* gas-phase reaction CHCCCH → CHCCC + H: CCSD(T)//PBE0-D3(BJ) (remark: a large T1 diagnostic; the program warned about an electronic state) ΔH$_{rxn}$ at 298 K 555.7 kJ/mol
* a-HfO$_2$ (6.7 OH/nm²), C atom (bonded to 3 F and C; C-F 1.33 to 1.35 Å, C-C 1.54 Å) of intact adsorbed hexafluoroacetylacetone (enol), coverage 0.84 per nm²: HSE06 ΔSCF on r2SCAN+rVV10 geometries (remark: not checked against measurements; one small patch, and a learned potential made the glass; at best metastable, as a reacted form is lower; a bond of the surface opens) C 1s CLS (reference: C in gas-phase Hhfac, bonded to 3 F and C, heavy-neighbour distances 1.34, 1.34, 1.34, 1.52 Å) -1.95 eV
* SiMe3(OH) adsorbed on bare NiSi(010), in the setting Pnma, whose b is the shortest axis, coverage 0.89 per nm², intact: rev-vdW-DF2 (remark: the thin slab distorts; the surface is metastable, as it has a lower form) shortest interfacial O-Si bond, adsorbate O to substrate Si 1.84 angstrom
* isolated neutral Rb–Ba atom pair, lowest electronic state found, spin-unrestricted: scalar-relativistic r2SCAN net number of unpaired spins at a separation of 0.35 Å 1, net number of unpaired spins at a separation of 0.4 Å 3, net number of unpaired spins at a separation of 0.45 Å 1, net number of unpaired spins at a separation of 0.5 Å 1, net number of unpaired spins at a separation of 0.7 Å 1, net number of unpaired spins at a separation of 0.8 Å 1
* NiAl [No. 221]: RPBE + defect scattering theory (remark: not checked against measurements) dilute-limit residual resistivity increase per at.% of excess Ni, off-stoichiometry accommodated by Ni antisites on the Al sublattice 3.66 μΩ cm, ρ$_0$ per at.% excess Al (dilute limit, Ni vacancies) 7.78 μΩ cm
* TiI4* + AlH3* -> AlH3I* + TiI3* on γ-TiAl(110) with Al termination: harmonic transition-state theory on r2SCAN+rVV10//rev-vdW-DF2 (remark: the same calculation in rev-vdW-DF2 missed its lab check on barriers; the energy of spin polarization is rev-vdW-DF2's; an adsorbed state has a lower form, perhaps behind a barrier; only an estimate, as no saddle converged; the slab's lower magnetic state isn't used; further bonds break past the saddle) log10 of the forward rate constant in site⁻¹ s⁻¹ at 200 °C and unit coverages 12.2, log10 of the forward rate constant in site⁻¹ s⁻¹ at 300 °C and unit coverages 12.1, log10 of the forward rate constant in site⁻¹ s⁻¹ at 400 °C and unit coverages 12.0
* gas-phase dissociation Zn(CH2Ph)Cl⁻ → ZnCl⁻ + CH2Ph: ωB97M-V//ωB97X-D3(BJ) (remark: not checked against measurements) dissociation energy (T = 0 K) 1.01 eV
* reaction TeHF(g) + e⁻ → TeF(g) + H⁻(g): ωB97M-V//ωB97X-D3(BJ) (remark: not checked against measurements) thermodynamic threshold energy at 0 K 1.82 eV